At the PBEsol level, lithium bismuthate (space group R-3c) (remark: doubtful: it includes the strain energy of another functional's geometry) shows a formation energy of -1.2 eV per atom.
According to r²SCAN+rVV10, Al2YLuO6 (space group P4/mmm) (remark: doubtful: it includes the strain energy of another functional's geometry) has a formation energy of -3.6 eV per atom.
According to PBEsol, AlCuCoTi (space group Pmm2) has a formation energy of -0.2 eV per atom.
According to r2SCAN, VMo3S8 (space group Imm2) (remark: doubtful: it includes the strain energy of another functional's geometry) has a formation energy of -1.0 eV per atom.
According to r2SCAN, SbFeO3 (space group P4mm) (remark: doubtful: it includes the strain energy of another functional's geometry) has a formation energy of -1.4 eV per atom.
At the PBE level, YSc4GaN6 (space group P4mm) (remark: doubtful: it includes the strain energy of another functional's geometry) shows a formation energy of -1.5 eV per atom.
At the PBE level, BiYCaBaO6 (space group F-43m) shows a formation energy of -2.3 eV per atom.
According to PBE, CoLu2Ge4 (space group Cmcm) has a formation energy of -0.5 eV per atom.
According to PBE+U, Ruddlesden-Popper dicalcium manganate (space group I41/acd) has a formation energy of -2.8 eV per atom.
At the PBE+U level, Gd3FeCo (space group C2/m) shows a formation energy of -0.1 eV per atom.
At the AM05 level, AgCu5Sn6 (space group P-3m1) shows a formation energy of 0.0 eV per atom.
According to PBEsol, PbAgPtMn (space group P-42m) has a formation energy of 0.1 eV per atom.
According to PBEsol, Ga3Hg (space group P63/mmc) has a formation energy of 0.0 eV per atom.
At the SevenNet-l3i5 (machine-learned potential) level, zirconium mononitride (space group P63/mmc) shows a formation energy of -1.7 eV per atom. When ZrN (rock-salt, Fm-3m) is measured, the formation enthalpy is -88 kcal/mol (298 K).
At the r2SCAN level, LiBiOS (space group P4/nmm) (remark: doubtful: it includes the strain energy of another functional's geometry) shows a formation energy of -1.2 eV per atom.
At the r2SCAN level, TaNbP2 (space group Imm2) shows a formation energy of -1.1 eV per atom.